First-principles data

According to B3LYP-D4/C-PCM with no outer waters, aqueous-phase [Bi(C<sub>5</sub>H<sub>7</sub>O<sub>2</sub>)(H<sub>2</sub>O)<sub>6</sub>]2+ (square antiprismatic, singlet, ligand bound by 2 carbonyl O; ligand, in any protonation state: acetylacetonate) has a shortest bond length from Bi to the ligand's carbonyl O of 2.290 Å, a longest bond length from Bi to the ligand's carbonyl O of 2.317 Å, a shortest Bi–O(water) distance of 2.520 angstrom and a greatest bismuth–oxygen bond length to an aqua ligand of 2.731 angstrom.